{"compound": "cerium silver selenide CeAgSe2", "space_group": "I41md", "method": "r²SCAN", "volumetric mass density [g cm⁻³]": 6.25, "E_hull (compound itself excluded from the hull) [meV/atom]": 56, "cohesive energy per atom [eV atom⁻¹]": 4.38}
{"compound": "Cu5Ga3", "space_group": "Pmm2", "system": "(001) surface", "method": "PBEsol", "surface energy γ [J/m^2]": 1.04}
{"compound": "Y10O10Te3SCl2", "space_group": "R3m", "method": "r²SCAN+rVV10", "volumetric mass density [g cm⁻³]": 5.32, "E_hull (compound itself excluded from the hull) [meV/atom]": 58, "cohesive energy per atom [eV atom⁻¹]": 6.62}
{"compound": "barium silver tungsten telluride Ba2Ag2WTe5", "space_group": "P1", "method": "r²SCAN", "formation energy [eV atom⁻¹]": -0.88}
{"compound": "Ga2MgSiAs4", "space_group": "I-42m", "method": "r²SCAN", "K0 [GPa]": 69}
{"compound": "strontium bismuth oxide Sr2Bi2O7", "space_group": "Imma", "method": "r²SCAN+rVV10", "volume per atom [Å³ per atom]": 15.0}
{"compound": "titanium chromium boride TiCrB4", "space_group": "P6/mmm", "method": "r²SCAN", "volumetric mass density [g cm⁻³]": 4.85, "E_hull (compound itself excluded from the hull) [meV/atom]": 14, "cohesive energy per atom [eV atom⁻¹]": 6.19, "total density of states (TDOS) at EF [per eV per atom]": 0.28}
{"compound": "beryllium chromium nitride BeCrN2", "space_group": "R3m", "method": "r²SCAN", "formation energy [eV atom⁻¹]": -0.77}
{"compound": "Mn4H3", "space_group": "P-42m", "method": "r²SCAN", "formation energy [eV atom⁻¹]": -0.04}
{"compound": "Sb2As", "space_group": "P-3m1", "method": "r²SCAN", "modulus of elasticity in shear [GPa]": 24, "Young's modulus E [GPa]": 58}
{"compound": "titanium chromium silicide TiCrSi2", "space_group": "Pbam", "method": "r²SCAN", "magnetic moment [μB/atom]": 0.00}
{"compound": "gadolinium tungsten carbide GdWC2", "space_group": "Pnma", "method": "the RPA on formation and cohesion (on r²SCAN's orbitals)", "formation energy in the random phase approximation [eV atom⁻¹]": -0.33}